Simulation summary

[GGA-PBEsol] Ir12Co2Ni (space group I4/m, tetragonal): near-Fermi-level density of states (DOS, window half-width ≈ 0.4 eV) = 1.129 states/eV per atom, spin polarization ratio near the Fermi energy = -1.85 %, largest atomic spin magnetic moment = 1.155 μ_B